crystal; symmetry; case; method; remark; result
Cd4HgSeTe4; I-4; -; WC; doubtful: it includes the strain energy of another functional's geometry; formation energy -0.4 eV per atom
Al3B2Ru4; P4/mmm; Ga_Al defect (next to 2 Al, 4 B and 8 Ru), 1/12 substitution; DFT (PBEsol); -; density of states within about 0.4 eV of the Fermi level 0.305 states/eV per atom
La3CuO6; -; (110) film, about 10 Å thick (on the ordered crystal's own axes), with S for the outermost O; HSEsol; -; calculated band gap 1.4 eV
Ba3Ni2O6(1 0 1) surface; I4/mmm; 7.6 Å slab; DFT (PBEsol); -; magnetic moment 0.2 μB per atom
Pd4Pt5Rh(1 1 0) surface; P4/mmm; 3.9 Å slab; r2SCAN+SOC; -; work function 5.4 eV
CsF3Na2; Immm; O_F defect (6-fold site), 1/15 substitution; DFT (PBEsol); -; "net spin moment of the cell 1 μB; largest spin moment on one atom 0.878 μB"
MgAl2O4; Cmcm; C substituting for O (next to 3 Al), 1 in 24; DFT-LDA; doubtful; calculated widest gap near the Fermi level 2.266 eV
AlBGaN3; Cc; neutral Al_N defect (site 1 of 3), 36 atoms per supercell; DD-PBE0; -; calculated gap between filled and empty levels 1.762 eV
Ga2Mg4N(1 1 0) surface; I4_1/amd; 7.5 Å slab; r2SCAN+D4; doubtful; density of states within about 0.2 eV of the Fermi level 0.408 states/eV per atom
In3Ga2N2Sb3; C2; -; DFT (r2SCAN); -; volume 23 Å³ per atom
MnNa2Se4Si; P-4; neutral V_Si defect, 32 atoms per supercell; r2SCAN+rVV10; -; "net spin moment of the cell 0.000 μB; largest spin moment on one atom 3.885 μB"
TiTaSb; I4/mmm; (001) surface, 7.1 Å film; hybrid DFT (HSE06); -; work function 3.5 eV
MoNTa; P4/nmm; Ag_Mo defect, 25% Ag doping; rev-vdW-DF2; -; density of states within about 0.4 eV of the Fermi level 0.431 states/eV per atom
PtSSe3Zr; Pm; atomically thin sheet, thickness of 2 layers; r2SCAN+D3(BJ); doubtful; ionization energy 5.5 eV
Mg2RuIn; P63/mmc; (0001) surface, 8.3 Å film; DFT (PBEsol); -; surface energy 1.0 J/m²
La3NiPt2Sn2Zn(0 1 0) surface; Amm2; 6.5 Å slab; r2SCAN+rVV10; -; surface energy 1.2 J/m²
Cu7O12Y; Im-3; neutral V_Cu defect (6-fold site), 40-atom cell, chemical potentials of the pure elements; SOGGA11; doubtful: it includes the strain energy of another functional's geometry; formation energy 2.9 eV
RuPtP; -; (110) film, about 8 Å thick, with Ni for the outermost Pt; HISS+SOC; -; calculated band gap 0.0 eV
FeMnNi4Pt2; C2/m; Zn_Fe defect, 1/4 substitution; DFT (PBEsol); doubtful: it relaxed to a cell whose proportions differ from the given one's by over 8%; "density of states within about 0.4 eV of the Fermi level 1.302 states/eV per atom; spin polarisation near the Fermi level -24.28 %; net spin moment of the cell 32.19 μB; largest spin moment on one atom 3.227 μB"
IrSbP; P21/c; (010) surface, 12.3 Å film; DFT (PBEsol); -; surface energy 1.5 J/m²
Ir2Si; Pnma; Sb_Ir defect (site 1 of 2), 1/16 substitution; r2SCAN+SOC; doubtful: it includes the strain energy of another functional's geometry; substitution energy 2.6 eV
Mo2NbTa4; Cmmm; -; DFT (PBEsol); -; volume 17 Å³ per atom
CaIn6Pd6; C2/m; neutral V_Pd defect (site 2 of 2), 26-atom cell, chemical potentials of the pure elements; hybrid DFT (HSE06); doubtful: it includes the strain energy of another functional's geometry; formation energy 1.8 eV
reidite (zirconium silicate); -; Ti_Zr defect, 1/4 substitution; DFT (r2SCAN); -; "lattice constant a 4.695 Å; lattice constant c 10.47 Å; mean distance from the doped site to its 8 nearest neighbours 2.138 Å; change in volume per atom -2.455 %"